Computed values

Formula & Symmetry & Functional & Remark & Energy of mixing from Hg2SO4 and Hg2TeO4 in the P2/c structure [meV/atom] \\
\hline
Hg4TeSO8 & P2 & LDA & doubtful: it includes the strain energy of another functional's geometry & 10.21 \\